Computed values

Within HSE06 hybrid DFT, O vacancy with added N near the amorphous HfO2/amorphous Al2O3 interface (0.1 Å from interface 1 on the amorphous Al2O3 side) (remark: one site in one model; this method missed its lab check) is found to have an isotropic HFCC (14N) of the atom with the largest spin population, charge state +2 of 26.4 MHz. Within HSE06 hybrid DFT, V_O + N near the interface of a-Al2O3 on bixbyite In2O3(001) (1.2 Å from interface 1 on the amorphous Al2O3 side) (remark: one site in one model; this method missed its lab check) is found to have an isotropic HFCC (14N) of the atom with the largest spin population, charge state +4 of 41.0 MHz.